Computed values

compound & space group & case & method & remark & electron affinity [eV] & experiment \\
\hline
K$_2$HCl & R-3m & (11-20) surface plane, 6.4 Å film & DFT (PBE) & - & 1.1 & - \\
NaBiCl$_4$ (sodium tetrachlorobismuthate) & - & 2D slab & PBEsol+D3(BJ) & - & 4.8 & - \\
ordered Mg$_{0.75}$Zn$_{0.25}$O & P3m1 & (11-20) surface plane, 4.9 Å film & r2SCAN+D4 & - & 2.8 & - \\
ordered Ga$_{0.2}$Al$_{0.8}$As & I-4 & (100) surface plane, 4.5 Å film & DFT (PBE) & - & 4.6 & - \\
α-PbO2-type tin dioxide & - & (001) surface plane, 7.9 Å film & DFT (r2SCAN) & - & 6.6 & SnO2 (P42/mnm): electron affinity 4.8 eV \\
ordered Ge$_{0.25}$Si$_{0.75}$ & R3m & (11-20) surface plane, 15.5 Å film, hydrogen-capped & DFT (PBE) & - & 3.7 & - \\
GaAlNAs & P3m1 & (11-20) surface plane, 3.6 Å film & DFT (PBEsol) & - & 3.3 & - \\
ordered SnS$_{0.5}$Se$_{1.5}$ & Pm & 2D slab, 1 layer & PBE+D3(BJ) & doubtful & 5.3 & - \\
Al2SeS & - & sheet & DFT (PBE) & doubtful & 3.3 & - \\
melilite-type La$_2$Si$_3$N$_4$O$_3$ & - & (100) surface plane, 7.8 Å film & vdW-DF-cx & - & 2.0 & - \\
CrOBr (chromium oxybromide) & Pmmn & 2D slab, 2 layers & DFT-LDA & - & 5.1 & - \\
Ga$_3$P$_2$As & P3m1 & (11-20) surface plane, 7.9 Å film & DFT (PBEsol) & - & 4.1 & - \\
Be$_2$PI & R3m & 2D slab, 2 layers & DFT-LDA & doubtful & 4.1 & - \\
θ-Al2O3 & C2/m & (001) surface, 11.0 Å film & HSE06@PBE & - & 3.4 & Al2O3 (amorphous): electron affinity 3 eV \\
MoSSe & P-3m1 & 2D slab, 5 layers & PBE0@PBE & doubtful & 3.9 & - \\
HfO$_2$ (hafnium oxide) & Pca2$_1$ & (100) surface plane, 7.8 Å film & HSE06@PBE & - & 2.5 & HfO2 (phase not stated): electron affinity 2.7 eV \\
MgZn2O3 & Cmc21 & (100) surface, 14.6 Å film & DFT (PBEsol) & - & 4.7 & - \\
pyrite-type nickel disulfide & Pa-3 & (110) surface plane, 3.9 Å film & DFT (PBEsol) & - & 5.3 & - \\
In$_3$Al$_2$As$_2$Sb$_3$ & R3m & (11-20) surface plane, 4.4 Å film & DFT (PBE) & - & 3.7 & - \\
ordered MgS$_{0.5}$Se$_{0.5}$ & P3m1 & (11-20) surface plane, 4.1 Å film & DFT (PBE) & - & 3.2 & - \\
Ga2Al2SiO8 & C2/m & (001) surface, 22.3 Å film & DFT (PBEsol) & - & 4.9 & - \\
ordered Sn$_{0.75}$Ge$_{0.25}$O & - & 2D slab & DFT (r2SCAN) & doubtful: it relaxed to a cell whose proportions differ from the given one's by over 8% & 2.9 & - \\
ordered Al$_{0.5}$Ga$_{0.5}$As & P3m1 & (11-20) surface plane, 8.0 Å film & DFT (PBEsol) & - & 4.0 & - \\
Li$_5$AlO$_4$ (pentalithium aluminate) & Pmmn & (010) surface plane, 9.6 Å film & TPSS & - & 1.4 & - \\